| Formula | Space group | System | Functional | Remark | Result |
|---|---|---|---|---|---|
| pseudomorphic Cu overlayer on clean cubic TaN(100) | - | - | GGA-PBEsol | the same calculation in r2SCAN+rVV10 missed its lab check on wetting; depends on the slab's thickness, as the crystal is unstable; a layer relaxed to another structure in this method; a form with a torn or sheared substrate is lower; a soft, vacancy-free slab, unlike the real crystal; the slab's layers can slide, which moves energies by 0.2 eV | incremental formation energy per atom of layer 2 vs. unstrained bulk metal -0.29 eV |
| HfOsSi | No. 189 | structure optimized with r2SCAN | HSE06 + Boltzmann transport with a constant mean free path | the same calculation in r2SCAN missed its lab check; a component's sign depends on the scattering that is assumed; so anisotropic that a polycrystal's value can lie far from the mean | low-field Hall coefficient R_0 for H ∥ a at T = 295 K -2.41 ×10⁻¹⁰ m³/C; normal Hall coefficient at 295 K in a weak magnetic field parallel to c (negative for n-type conduction) -19.4 ×10⁻¹⁰ m³/C; orientationally averaged weak-field ordinary Hall coefficient at 295 K -8.09 ×10⁻¹⁰ m³/C |
| gas-phase ion-pair formation e⁻ + BMe(NH2)2 → BMe(NH2)⁺ + NH2⁻ + e⁻ | - | - | r2SCAN-D4//ωB97X-D3(BJ) | not checked against measurements | 0 K thermochemical threshold energy 10.80 eV |
| amorphous InGaZnO₄ (a-InGaZnO₄) | - | Zn atom (neighbours O at 1.91, 1.94 and 1.98 Å; H at 1.71 Å; nearest metal Zn at 2.87 Å; 1.71 Å from the defect) at interstitial H (charge -1; as H on metal; nearest metals Zn at 1.7 Å, In at 1.9 Å, Zn at 2.7 Å, In at 2.9 Å and Ga at 3.3 Å) | r²SCAN | such values missed their lab check; a learned potential made the glass; usually not the lowest form at this charge; includes a lasting rearrangement of the glass | C_Q(⁶⁷Zn) 21.0 MHz; EFG tensor asymmetry 0.80 |